First-principles data

Q: What does DFT (r2SCAN) give for CdGeO3 (No. 167)?
A: The me* is 0.21 m_0.